Simulation summary

Within PBEsol, Ca2Pd3Ag (R-3m) is found to have a DOS near EF (about ±0.2 eV) of 0.431 states/eV per atom, a modulus of rigidity (Hill average) of 41.31 GPa, a Young's modulus E in the Hill approximation of 108.8 GPa, an elastic constant C11 of 161.0 GPa, an elastic constant C12 of 67.75 GPa and an elastic constant C13 of 65.17 GPa.